Calculations on the neutral Cu vacancy (site 2 of 2) in CaCu$_{6}$Mg$_{6}$ [No. 12] (26-atom supercell) with HSE06 yield a near-Fermi-level density of states (DOS, window half-width ≈ 0.4 eV) of 0.351 states/eV per atom.

Calculations on AgY$_{2}$ [No. 189] with r2SCAN+rVV10 yield a near-Fermi-level density of states (DOS, window half-width ≈ 0.4 eV) of 0.794 states/eV per atom.